## Th diffusion along the coincidence interface of Ir(111) with N-terminated WC-type TaN(0001), matched at 16:13 surface cells, rotated by 13.9°, TaN strained by 2.7% and 2.7%
r²SCAN results
remark: this method missed its lab check; an idealized interface
migration barrier of the Th interstitial or interstitialcy (along [1-21]): 3.08 eV